Calculated properties

Ti<sub>3</sub>Si<sub>4</sub>C<sub>7</sub> in No. 160, P = 4.5 GPa / DFT-r2SCAN / median energy of optical excitations: 4.328 eV
full-Heusler VCo<sub>2</sub>Sn / PET-OMat-S (machine-learned potential) / ΔH<sub>f</sub>: -0.08 eV atom⁻¹